According to DFT (PBEsol), C4 Cr3 Re2 (space group R3m, #160) has a net moment of 0.00 μB per atom. At the r2SCAN+rVV10 level, As4 Ga2 Sn1 Zn1 (space group I-4, #82) shows a net moment of 0.00 μB per atom.